| formula | symmetry | case | functional | remark | result | measured |
|---|---|---|---|---|---|---|
| Ti4CuO2 (10-10) surface | No. 194 | - | r2SCAN meta-GGA | - | surface energy γ 1.6 J m-2 | - |
| BiBe31InTe31 | No. 160 | - | r2SCAN meta-GGA | - | atomic volume 23 Å3/atom | - |
| Ca7Al4Ge6 | Cmmm | (151) surface | r2SCAN meta-GGA | - | surface energy γ 0.8 J m-2 | - |
| Mg2GaAlAs2Te2 | No. 6 | - | r2SCAN+rVV10 | - | atomic volume 27 Å3/atom | - |
| TaNb2N3 | No. 194 | - | r2SCAN meta-GGA | - | formation enthalpy -1.3 eV/atom | - |
| NbMo4ReSi2 | No. 115 | - | r2SCAN meta-GGA | - | volumetric mass density 10.13 g/cm3; energy relative to competing phases 51 meV/atom; crystal binding energy relative to isolated atoms 6.07 eV/atom; Fermi-level density of states 0.43 per eV per atom | - |
| Ag2ThI6 | C2/m | - | r2SCAN+rVV10 | - | volumetric mass density 5.64 g/cm3; crystal binding energy relative to isolated atoms 3.23 eV/atom | - |
| Li5CoIr3 | No. 189 | - | r2SCAN meta-GGA | - | B0 126 GPa | - |
| TiB4O2N4 | No. 143 | - | r2SCAN meta-GGA | - | atomic volume 10 Å3/atom | - |
| Sc3Ni13B2 | P6/mmm | - | r2SCAN meta-GGA | - | B0 184 GPa | - |
| RhIrP (331) surface | No. 225 | - | r2SCAN meta-GGA | - | work function φ 4.9 eV | - |
| Ir9O | P21/m | - | r2SCAN meta-GGA | - | volumetric mass density 20.56 g/cm3; energy relative to competing phases 168 meV/atom; crystal binding energy relative to isolated atoms 6.67 eV/atom; Fermi-level density of states 0.87 per eV per atom | - |
| Tl3Sc5O12 | No. 146 | neutral vacant oxygen site | r2SCAN meta-GGA | - | total magnetic moment change ΔM upon vacancy formation 0.00 μ_B | - |
| KNbO2 | No. 194 | - | DD-r2SCANH with spin-orbit coupling | - | calculated band gap Eg 2.0 eV | - |
| CsFe6Co14Ga10 | No. 115 | - | r2SCAN meta-GGA | the magnetic order is undecided | maximum atomic magnetic moment μ_max 2.98 μ_B; saturation magnetic polarisation Js 0.94 T; abs(P(EF)) 11 %; energy by which FM order is favored over the best competing order -1 meV per magnetic atom | - |
| inverse trirutile Cr2WO6 | - | - | r2SCAN, with faces that a learned potential relaxed and DFT didn't | - | 5 nm particle formation energy from slabs optimized with a machine learning potential rather than DFT -2.258 eV/atom | - |
| Ag2MgHfO4 | No. 10 | - | r2SCAN meta-GGA | - | volumetric mass density 7.39 g/cm3; energy relative to competing phases 12 meV/atom; crystal binding energy relative to isolated atoms 5.36 eV/atom | - |
| Na6Mg3Si4Se12 | P2 | (11-1) surface | r2SCAN+rVV10 | - | surface energy γ 0.5 J m-2 | - |
| In5As4P | No. 4 | - | HSE06 hybrid DFT | - | calculated band gap Eg 0.6 eV | - |
| CsGaOF2 | No. 57 | - | r2SCAN meta-GGA | - | formation enthalpy -2.6 eV/atom | - |
| FeCo2Si3 | P212121 | (301) surface | r2SCAN meta-GGA | - | surface energy γ 2.1 J m-2 | - |
| V6MoSe14 | No. 176 | - | r2SCAN+D4 | - | volumetric mass density 5.73 g/cm3; energy relative to competing phases 24 meV/atom | - |
| SrLaFeMoO6 | No. 14 | - | r2SCAN meta-GGA | - | maximum atomic magnetic moment μ_max 3.70 μ_B; saturation magnetic polarisation Js 0.28 T; abs(P(EF)) 100 %; energy by which FM order is favored over the best competing order 23.3 meV per magnetic atom | - |
| Ru3Pt | No. 51 | - | r2SCAN meta-GGA | - | volumetric mass density 14.84 g/cm3; energy relative to competing phases 48 meV/atom; crystal binding energy relative to isolated atoms 6.11 eV/atom; Fermi-level density of states 0.96 per eV per atom | - |
| BeSnF4 | No. 146 | - | r2SCAN+rVV10 | - | volumetric mass density 3.90 g/cm3; energy relative to competing phases 39 meV/atom; crystal binding energy relative to isolated atoms 4.76 eV/atom | - |
| Ti5V4C6 | No. 11 | neutral vacant carbon site, C-rich | r2SCAN meta-GGA | - | E_form 2.4 eV | - |
| LiCu5Mg3Zn4Al4Se16 | P1 | (010) surface | r2SCAN meta-GGA | - | surface energy γ 0.5 J m-2 | - |
| Ba6ZrTi4TaN12 | P21/m | (100) surface | RPBE | - | energy of carbon adsorption with the revised Perdew–Burke–Ernzerhof (RPBE) functional 3.14 eV | - |
| Ge3Nb3O14 | P-1 | - | r2SCAN meta-GGA | - | B0 154 GPa | - |
| V5Se8 | No. 2 | - | DFT (PBEsol) | - | formation enthalpy -0.8 eV/atom | - |
| C54 titanium digermanide | - | - | r2SCAN+rVV10 | - | volumetric mass density 6.82 g/cm3; energy relative to competing phases 23 meV/atom; crystal binding energy relative to isolated atoms 4.78 eV/atom; Fermi-level density of states 0.33 per eV per atom | density 6.69 g/cm³ (TiSi2 type, X-ray) |
| Pb2Sc5Zr2N6 | P63/mmc | compare: mixture | LDA against the same mixture relaxed again | - | LDA energy relative to the mixture of competing phases 67 meV/atom | - |